Ga3Al2N2P3 (I-4m2)
functional: DFT-r2SCAN
atomic volume: 16.1 A^3/atom

W2Cr2CN3 (P-6m2), neutral C interstitial, 32-atom cell
functional: TM
density of states within about 0.4 eV of the Fermi energy: 0.597 states/eV per atom

Pt3Sn4 (R-3m)
functional: DFT-HSE06
density of states within about 0.4 eV of the Fermi energy: 0.275 states/eV per atom

Hf6NiTe2 (P31m), P substituting for Te, 1 in 6
functional: DFT-r2SCAN
ΔE_sub: -1.37 eV

LiAl3In2S4Se4 (P-4)
functional: DFT-PBEsol
remark: doubtful: two programs disagree under PBEsol
m_h* (harmonic average over directions): 1.545 m₀

Ti3IrO (Cmcm), Pb substituting for Ir, 1 in 6
functional: DFT-PBEsol
ΔE_sub: 2.64 eV

β-NaFeO2-type MgSiN2, Ge substituting for N (site 2 of 2), 1 in 16
functional: mBJ
computed max. energy gap near E_F: 1.949 eV
computed highest occupied to lowest unoccupied eigenvalue gap: 1.401 eV
measured: undoped MgSiN2 (Pna21): band gap 5.6 eV (X-ray emission and absorption)

Mg3ScNi4 (P4/mmm), neutral vacancy on the Ni sublattice (next to 8 Mg and 6 Ni), 32-atom cell, from the pure elements
functional: DFT-r2SCAN
formation energy: 0.49 eV

Ca2ScCuO6 (Fm-3m)
functional: MS-PBEl
atomic volume: 11.8 A^3/atom

Mo2SSe2Te (C2/m)
functional: rVV10
lowest Γ-point phonon frequency excluding acoustic modes (imaginary reported as negative): 21.82 cm^-1

NiAu2(110) (I4/mmm), 10.0 Å film
functional: DFT-HSE06
computed band gap: 0.00 eV

FeInGaO4 (Imma), neutral vacancy on the Ga sublattice, 28-atom cell, from the pure elements
functional: DFT-r2SCAN
remark: doubtful
formation energy: 2.76 eV

Ta2Pd3(110) (I4/mmm), 7.9 Å film
functional: DFT-r2SCAN
E_surf: 2.33 J/m^2

Rb2RhF6(11-20) (P-3m1), 5.9 Å film
functional: DFT-PBEsol
conduction band minimum below the vacuum level: 5.48 eV

NaGeP (P6_3mc), neutral H interstitial defect, 24-atom cell, from the pure elements
functional: PET-OMat-S (machine-learned potential)
formation energy: 0.38 eV

CSi7 (C2/m)
functional: r2SCAN-L
density of states within about 0.4 eV of the Fermi energy: 0.415 states/eV per atom

Ba8Rh3Ag (R-3m), neutral Ba interstitial, 24-atom cell, from the pure elements
functional: DFT-r2SCAN
formation energy: 0.98 eV

Ag3Ga2AlSe6 (I-4), Hg substituting for Ga (site 2 of 3), 1 in 4
functional: DFT-r2SCAN
remark: doubtful: the moment doesn't fit the electron count, so bands are partly filled on this k-mesh
computed max. energy gap near E_F: 0.965 eV
computed highest occupied to lowest unoccupied eigenvalue gap: 0.000 eV

MnPt6Ni5(001) (P2/m), 12.9 Å film
functional: HISS
remark: doubtful: it includes the strain energy of another functional's geometry
E_surf: 1.43 J/m^2

IrSn2(311) (Fm-3m), 3.8 Å film
functional: DFT-HSE06
remark: doubtful: it includes the strain energy of another functional's geometry
E_surf: 1.18 J/m^2

CoSi (P21/c)
functional: DFT-HSE06
density of states within about 0.2 eV of the Fermi energy: 0.075 states/eV per atom

ScCuSnS3 (P2_1/m), Zn substituting for Cu, 1 in 6
functional: DFT-HSE06
computed max. energy gap near E_F: 1.477 eV
computed highest occupied to lowest unoccupied eigenvalue gap: 0.000 eV

ZrCuAl2 (C2/m), Ta substituting for Zr (16-fold site), 1 in 9
functional: DFT-PBEsol
density of states within about 0.4 eV of the Fermi energy: 0.303 states/eV per atom

Co3LiGa2 (P4/mmm)
functional: r2SCAN+rVV10
total magnetic moment per atom: 0.49 μ_B/atom

Ba2RhAgN (P4/mmm), Mn substituting for Ag, 1 in 6
functional: DFT-r2SCAN
unit-cell parameter a: 5.781 angstrom
unit-cell parameter c: 3.800 angstrom
average nearest-neighbor distance at the 8-coordinate dopant site: 3.499 angstrom
volume change per atom: 0.338 %

Hf4TaSe10 (P-3m1), neutral vacancy on the Se sublattice (site 2 of 5), 45-atom cell
functional: r2SCAN+D3(BJ)
density of states within about 0.4 eV of the Fermi energy: 0.326 states/eV per atom

HgZn2SSe2 (Imm2)
functional: PET-OMat-S (machine-learned potential)
lowest Γ-point phonon frequency excluding acoustic modes (imaginary reported as negative): 33.29 cm^-1

ordered Sn0.125Ge0.125Si0.75 (P3m1), neutral Ge on the Si site (site 4 of 6), 32-atom cell
functional: DFT-HSE06
computed max. energy gap near E_F: 0.365 eV
computed highest occupied to lowest unoccupied eigenvalue gap: 0.365 eV

Sb2S2Te (R3m), isolated sheet, 1 layer
functional: rVV10
m_h* (harmonic average over directions): 0.574 m₀

Sr3MoO6 (R-3), neutral vacancy on the O sublattice (site 1 of 2), 40-atom cell
functional: DFT-PBEsol
remark: doubtful: two programs disagree under PBEsol
largest local spin magnetic moment μ_spin: 0.457 μB

Sr4Sb2N(100) (I4/mmm), 5.0 Å film
functional: DFT-r2SCAN
mean nearest-neighbour (NN) spacing: 2.789 angstrom
slab thickness between the outermost nuclei: 3.266 angstrom
separation of the closest pair of atoms: 2.504 angstrom

TaW3S2Se6 (Pm), neutral W on the Se site (site 5 of 6), 24-atom cell
functional: rev-vdW-DF2
density of states within about 0.4 eV of the Fermi energy: 0.432 states/eV per atom